DFT results

lanthanum platinum silver germanide (La3Pt2Ag2Ge4) (space group Immm, #71)
functional: DFT (r2SCAN)
average interband contribution to Im(ε) in the 800–2500 nm range: 25

Sc-Zr-Al compound Sc3ZrAl8 (space group P3m1, #156)
functional: DFT (r2SCAN)
average interband contribution to Im(ε) in the 800–2500 nm range: 38

Rh-Ga compound RhGa3 (space group P42/mnm, #136)
functional: DFT (r2SCAN)
average interband contribution to Im(ε) in the 800–2500 nm range: 27

Pd6Cu5S (space group Immm)
functional: DFT (r2SCAN)
average interband contribution to Im(ε) in the 800–2500 nm range: 47

VAlAsO (space group P4/nmm)
functional: DFT (r2SCAN)
average interband contribution to Im(ε) in the 800–2500 nm range: 7.8

titanium copper carbide (Ti4CuC2) (space group Cmcm, #63)
functional: DFT (r2SCAN)
average interband contribution to Im(ε) in the 800–2500 nm range: 33

niobium gold boride (NbAuB) (space group Cmcm, #63)
functional: DFT (r2SCAN)
average interband contribution to Im(ε) in the 800–2500 nm range: 36

titanium copper carbide (Ti8CuC4) (space group C2/m, #12)
functional: DFT (r2SCAN)
average interband contribution to Im(ε) in the 800–2500 nm range: 37

zirconium niobium carbide (ZrNb5C5) (space group C2/m, #12)
functional: DFT (r2SCAN)
average interband contribution to Im(ε) in the 800–2500 nm range: 33

Ni-Cu-Au compound NiCu2Au (space group I-4m2, #119)
functional: DFT (r2SCAN)
average interband contribution to Im(ε) in the 800–2500 nm range: 29

yttrium titanium rhodium boride (Y2TiRh5B2) (space group P4/mbm, #127)
functional: DFT (r2SCAN)
average interband contribution to Im(ε) in the 800–2500 nm range: 33

potassium thallium ruthenium bromide (KTl2RuBr8) (space group P2/m, #10)
functional: r2SCAN+rVV10
average interband contribution to Im(ε) in the 800–2500 nm range: 4.9

MgAu2Zn (space group P4/mmm)
functional: DFT (r2SCAN)
average interband contribution to Im(ε) in the 800–2500 nm range: 22

calcium titanium iridium germanide (Ca2TiIr4Ge3) (space group P-4m2, #115)
functional: DFT (r2SCAN)
average interband contribution to Im(ε) in the 800–2500 nm range: 25

Sc2Pt4GeSi (space group Amm2, #38)
functional: DFT (r2SCAN)
average interband contribution to Im(ε) in the 800–2500 nm range: 13

scandium nickel iridium silicide (ScNiIrSi3) (space group I4/mmm, #139)
functional: DFT (r2SCAN)
average interband contribution to Im(ε) in the 800–2500 nm range: 30

lanthanum zinc arsenide (LaZnAs2) (space group P4/nmm, #129)
functional: DFT (r2SCAN)
average interband contribution to Im(ε) in the 800–2500 nm range: 23

Pd-Zn-Bi compound Pd6Zn2Bi (space group C2/m, #12)
functional: DFT (r2SCAN)
average interband contribution to Im(ε) in the 800–2500 nm range: 46

Sc2HfIr5B2 (space group P4/mbm)
functional: DFT (r2SCAN)
average interband contribution to Im(ε) in the 800–2500 nm range: 19

La-Rh-Pd-Au compound LaRhPdAu (space group Pmmm, #47)
functional: DFT (r2SCAN)
average interband contribution to Im(ε) in the 800–2500 nm range: 7.7

yttrium gold silicide (YAu2Si2) (space group I4/mmm, #139)
functional: DFT (r2SCAN)
average interband contribution to Im(ε) in the 800–2500 nm range: 24

Sc3SiC (space group Pm-3m, #221)
functional: DFT (r2SCAN)
average interband contribution to Im(ε) in the 800–2500 nm range: 8.6

Zr2Ni3CuIn2 (space group P3m1)
functional: DFT (r2SCAN)
average interband contribution to Im(ε) in the 800–2500 nm range: 27

protactinium carbide (PaC2) (space group I4/mmm, #139)
functional: DFT (r2SCAN)
average interband contribution to Im(ε) in the 800–2500 nm range: 12

Sc7Ir2Te2 (space group Imm2)
functional: DFT (r2SCAN)
average interband contribution to Im(ε) in the 800–2500 nm range: 31

Pr-Ag-Sn compound PrAgSn (space group P63mc, #186)
functional: DFT (r2SCAN)
average interband contribution to Im(ε) in the 800–2500 nm range: 16

Ti2TaRh5 (space group Pbam)
functional: DFT (r2SCAN)
average interband contribution to Im(ε) in the 800–2500 nm range: 47

ordered Zr0.5Ti1.5Mn (space group P4/mmm, #123)
functional: DFT (r2SCAN)
average interband contribution to Im(ε) in the 800–2500 nm range: 44

magnesium gold telluride (MgAu5Te) (space group P4/mmm, #123)
functional: DFT (r2SCAN)
average interband contribution to Im(ε) in the 800–2500 nm range: 42

Li-Er-Sn compound LiErSn (space group P63mc, #186)
functional: DFT (r2SCAN)
average interband contribution to Im(ε) in the 800–2500 nm range: 14

Ba3La3YSe8 (space group R-3m)
functional: r2SCAN+rVV10
average interband contribution to Im(ε) in the 800–2500 nm range: 1.5

platinum copper boride (Pt3CuB) (space group R-3m, #166)
functional: DFT (r2SCAN)
average interband contribution to Im(ε) in the 800–2500 nm range: 39